Simulation summary

sodium disilicate (Ccc2, No. 37), ε_biax = +1% in the (001) plane, all other strains zero / DFT (PBE) (remark: doubtful) / directionally averaged hole effective mass (harmonic mean): 3.947 m_e
BiOI (Pnma) / r2SCAN+rVV10 / directionally averaged hole effective mass (harmonic mean): 0.786 m_e
InScO₃ (R3c, No. 161), under biaxial strain of -0.75% in the (101̄0) plane / DFT (PBE) / directionally averaged hole effective mass (harmonic mean): 1.927 m_e
nickel(II) oxide (R3̄m, No. 166) / DFT (PBEsol) (remark: doubtful) / directionally averaged hole effective mass (harmonic mean): 0.860 m_e; vs lab value: NiO (rocksalt, Fm-3m): hole mass = 6 m_e
rock-salt PbSe (Fm-3m), +2% biaxial strain in the (111) plane / DFT (PBE) (remark: doubtful: the gap is so narrow that the bands may be inverted) / directionally averaged hole effective mass (harmonic mean): 0.141 m_e; vs lab value: unstrained PbSe (Fm-3m): hole mass = 0.34 m_e (300 K)
Ta₂AgLiO₆ (R32, No. 155) / DFT (PBEsol) / directionally averaged hole effective mass (harmonic mean): 1.864 m_e
Ti₂ZrPb₃O₉ (P4mm, No. 99), uniaxial ε_[001] = +1%, ε_⊥ = 0 / PW91 / directionally averaged hole effective mass (harmonic mean): 0.498 m_e
BaGeCO (P3m1) / LAK / directionally averaged hole effective mass (harmonic mean): 2.364 m_e
tin monoxide, 2D form / WC / directionally averaged hole effective mass (harmonic mean): 0.921 m_e
Ge₂ZrTiO₆ (P4/mmm, No. 123) / DFT-LDA / directionally averaged hole effective mass (harmonic mean): 1.502 m_e
CaB₂PtO₆ (R3̄, No. 148), ε_biax = +1.5% in the (101̄0) plane, all other strains zero / SCAN (remark: doubtful) / directionally averaged hole effective mass (harmonic mean): 2.313 m_e
ZnCd₃SeTe₃ (R3m, No. 160), at 1.5 GPa / r2SCAN meta-GGA / directionally averaged hole effective mass (harmonic mean): 0.246 m_e
Zn₂Na₂O₃ (P2₁/c, No. 14), ε_biax = -3.6% in the (100) plane, all other strains zero / DFT (PBEsol) / directionally averaged hole effective mass (harmonic mean): 0.701 m_e / E_strain: 22.01 meV/atom / avg. in-plane stress (+ = tension): -7.319 GPa
indium monosulfide, 2D form, uniaxial strain of -2.4% parallel to the shortest primitive vector / r2SCAN meta-GGA (remark: doubtful) / directionally averaged hole effective mass (harmonic mean): 2.671 m_e
Mg3S2Se (Immm) / DFT (PBEsol) (remark: doubtful) / directionally averaged hole effective mass (harmonic mean): 0.691 m_e
Au3Cu5O4 (C2) / DFT (PBEsol) / directionally averaged hole effective mass (harmonic mean): 0.296 m_e
RbK₃SeTe₄ (Ima2, No. 46) / PBEsol+D3 (remark: doubtful) / directionally averaged hole effective mass (harmonic mean): 4.553 m_e
Cd2GeSiN4 (P21) / DFT (PBE) / directionally averaged hole effective mass (harmonic mean): 1.129 m_e
AlInS₃ (R3̄c, No. 167) / DFT (PBEsol) / directionally averaged hole effective mass (harmonic mean): 0.309 m_e
GeSi₂O₆ (C2, No. 5), under biaxial strain of -4.5% in the (001) plane / PBE+D3 (remark: doubtful) / directionally averaged hole effective mass (harmonic mean): 2.463 m_e
NbTa₃O₁₀ (Pm, No. 6), under biaxial strain of +1.2% in the (001) plane / r2SCAN meta-GGA / directionally averaged hole effective mass (harmonic mean): 5.241 m_e
AlGaO₃ (Pmn2₁, No. 31) / DFT (PBE) (remark: doubtful) / directionally averaged hole effective mass (harmonic mean): 2.568 m_e
CoSbS (P213), -1.5% uniaxial strain along [001] / DFT-LDA (remark: doubtful) / directionally averaged hole effective mass (harmonic mean): 0.529 m_e
PbTi₂Ba₃O₉ (Cmmm, No. 65) / optB88-vdW / directionally averaged hole effective mass (harmonic mean): 1.339 m_e
Mo₃WTe₈ (Imm2, No. 44) / rev-vdW-DF2 (remark: doubtful: two programs disagree under rev-vdW-DF2) / directionally averaged hole effective mass (harmonic mean): 1.526 m_e
GeSi5C6 (P3m1), +3% uniaxial strain along [11-20], other dimensions held / GFN1-xTB (tight binding) / directionally averaged hole effective mass (harmonic mean): 0.917 m_e / E_strain: 11.91 meV/atom / longitudinal stress in uniaxial tension (+) or compression (−): 10.86 GPa
SnZrS₃Se (P3m1, No. 156), uniaxial strain ∥ [11̄00]: +0.75% / PBE+D3(BJ) / directionally averaged hole effective mass (harmonic mean): 0.310 m_e / E_strain: 0.439 meV/atom / longitudinal stress in uniaxial tension (+) or compression (−): 0.860 GPa
SnRbF₃ (Pm3̄m, No. 221) / DFT (PBEsol) / directionally averaged hole effective mass (harmonic mean): 0.209 m_e / G_Hill: 15.28 GPa / modulus of elasticity (Hill average): 41.20 GPa / C11: 89.52 GPa / C12: 22.92 GPa
TiZrMn₂O₆ (R3, No. 146) / DFT (PBE) (remark: not the ground state; doubtful) / directionally averaged hole effective mass (harmonic mean): 3.118 m_e
AlGaInN₃ (Imm2, No. 44), under biaxial strain of +3.6% in the (001) plane / DFT (PBEsol) / directionally averaged hole effective mass (harmonic mean): 0.362 m_e / E_strain: 18.88 meV/atom / avg. in-plane stress (+ = tension): 6.608 GPa
Ba2HfZrO6 (P4/mmm) / vdW-DF (remark: doubtful) / directionally averaged hole effective mass (harmonic mean): 1.237 m_e
Sc4AlGaN6 (C2/m) / DFT (PBEsol) / directionally averaged hole effective mass (harmonic mean): 0.435 m_e